Computed values

Formula  Symmetry  Case  Method  Result
ZrTaTe4  C2/m  -  r²SCAN+rVV10  elastic constant (C44) 26.1 GPa; elastic constant (C55) 19.9 GPa; elastic constant (C66) 23.5 GPa; elastic constant (C15) -2.7 GPa; elastic constant (C25) -5.9 GPa; elastic constant (C35) -14.0 GPa
La3Co2(CN)2N  I4/mmm, No. 139  -  r2SCAN  colour CIELAB (L*) 67; colour CIELAB (a*) 1; colour CIELAB (b*) 0.00; colour CIELAB (C*) 1
BaPuTiO6  P-31c, No. 163  -  r2SCAN  electron mass (in the ab plane) 11 m_e
RbTi2Br6  C2/m  -  r²SCAN+U+rVV10  mean spins with what they induce (Ti) 1.5 μB
La3RuPt  P21/c, No. 14  Ru-99 Moessbauer spectrometry  r2SCAN  isomer shift against Ru metal (Ru) 0.10 mm/s; quadrupole coupling (Ru) -0.76 mm/s; field gradient Vzz (Ru) -9.76 ×10²¹ V/m²; field gradient's asymmetry (Ru) 0.87
Sr2Mg3Rh2  C2/m, No. 12  -  r2SCAN  electrons per atom (filled shells, Rh 4d) 9.1; band centre from the Fermi level (filled shells, Rh 4d) -1.77 eV
C15H14O5S  P-1, No. 2  -  r²SCAN+rVV10  calculated least direct gap 2.74 eV
Sc2Pd4In3  P-3m1, No. 164  -  r2SCAN  absorption of a small sphere in water (400 to 700 nm) 18 μm²/μm³; absorption of a small sphere in water (700 to 1350 nm) 6.4 μm²/μm³
LaAl2CmO6  Imm2  -  r2SCAN  energy above hull 5 meV/atom; cohesive energy 6.73 eV/atom; density 8.28 g/cm³; net moment 7 μB per formula unit; formation energy with spin-orbit coupling -3.531 eV/atom
Sc2RuGa8  P4/mmm, No. 123  -  r2SCAN  mean Bader basin volume (Sc) 11.3 Å³; mean Bader basin volume (Ru) 19.1 Å³; mean Bader basin volume (Ga) 18.0 Å³
BaCeCuSe3  Cmcm, No. 63  -  r²SCAN+rVV10  quadrupole coupling size (Cu) 7.95 MHz; highest NQR line (Cu) 4.01 MHz
RhPt9In2  P4/mmm, No. 123  -  r2SCAN  plasma frequency 3.91 eV; rms Fermi velocity 3.28 ×10⁵ m/s; resistivity times mean free path 11.9 ×10⁻¹⁶ Ω m²; lowest plasma frequency 3.44 eV; highest plasma frequency 4.13 eV; resistivity times mean free path along best axis 11.1 ×10⁻¹⁶ Ω m²
Ca3Zr2O7  Cmcm, No. 63  -  r2SCAN  electron density of states mass 1.0 m_e; effective density of conduction states at 300 K 2.7e+19 per cm³; distance to the next conduction band 0.14 eV; hole mass 2.9 m_e; hole density of states mass 3.3 m_e; effective density of valence states at 300 K 1.5e+20 per cm³
GdIrGe  Pnma, No. 62  -  r2SCAN  sizes of spin moments (with spin-orbit coupling, Gd) 7.04 μB
Ta2WSi6  C222, No. 21  -  r2SCAN  field gradient Vzz (Ta) -9.05 ×10²¹ V/m²; field gradient's asymmetry (Ta) 0.30; quadrupole coupling size (Ta) 694 MHz; highest NQR line (Ta) 147 MHz; field gradient Vzz (W) 7.27 ×10²¹ V/m²; field gradient's asymmetry (W) 0.86
CaLaSn  I4/mmm, No. 139  -  r2SCAN  sunlight absorbed by an opaque piece 53 %; daylight through a 10 nm film 30 %; width of hyperbolic range 0.00 eV; mean interband ε2 from 800 to 2500 nm 17